compound & symmetry & case & theory & remark & result \\
\hline
Pt$_4$CuAl$_3$ & #10 & constrained to the Ag$_4$CuAl$_3$ lattice & DFT (PBEsol) & - & DOS within ~0.2 eV of E$_F$ 0.324 states/eV per atom; Voigt–Reuss–Hill shear modulus 44.69 GPa; VRH Young's modulus 119.2 GPa; VRH Poisson's ratio 0.333; longitudinal wave speed c$_L$ in a polycrystal 3.794 km/s; v$_t$ (polycrystal) 1.897 km/s \\
MgCd3Se4 & C2/m & - & vdW-DF & - & DOS within ~0.2 eV of E$_F$ 0.061 states/eV per atom \\
InGa$_2$Al$_3$N$_6$ & #156 & (0001) biaxial strain, ε = -0.75% & DFT (LDA) & - & theoretical E$_g$ 1.18 eV \\
Ga2AlB2N5 & Imm2 & +5.4% shear strain between [010] and [001] & hybrid DFT (HSE06) & - & theoretical minimum direct energy gap 4.190 eV; median of the optical transition energies 10.59 eV \\
Ba$_2$CaSeO$_6$ & #225 & - & PBEsol+D3(BJ) & - & enthalpy of formation -2.41 eV atom⁻¹ \\
BiP & #12 & pressure: 0.5 GPa & DFT (r2SCAN) & doubtful & average v$_F$ 10.15 10⁵ m/s \\
ordered Ba$_{0.5}$Ca$_{0.5}$LiBi$_2$ & #74 & - & DFT (r2SCAN) & - & cell volume per atom 30.6 Å³/atom \\
Mn$_2$SbBi & #166 & - & hybrid DFT (HSE06) & - & wavenumber of the lowest-lying optical phonon at the Brillouin zone centre (negative if imaginary) 73.40 1/cm \\
Na$_2$AgAuTe$_2$ & #59 & - & PET-OMat-S (machine-learned potential) & - & cell volume per atom 27.6 Å³/atom \\
CuAsO4 & C2/m & - & vdW-DF-cx & doubtful: it relaxed to a cell whose proportions differ from the given one's by over 8% & hole effective mass (harmonic mean over directions) 6.628 m_e \\
BaCo3O4 & Cmmm & - & DFT (PBEsol) & - & enthalpy of formation -1.26 eV atom⁻¹ \\
Pd$_4$NiAuIn$_6$ & #139 & - & HSEsol & - & theoretical E$_g$ 0.00 eV \\
Rh$_6$Pt & #12 & -0.8% [010] uniaxial strain & DFT (r2SCAN) & - & largest Rh–ligand distance in the first coordination shell 2.743 Å; average transverse strain 0.261 % \\
MoWN4 & P-6m2 & +2% biaxial strain in the (11-20) plane & CHGNet 0.3.0 (machine-learned potential) & - & E$_{strained}$ − E$_{unstrained}$ 7.665 meV per atom; mean in-plane stress (negative in compression) 6.178 GPa \\
SnGe4S3Te2 & R3m & - & DFT (r2SCAN) & - & theoretical minimum direct energy gap 0.706 eV \\
Hf2MnFe3 & R-3m & - & DFT (PBEsol) & - & enthalpy of formation -0.34 eV atom⁻¹ \\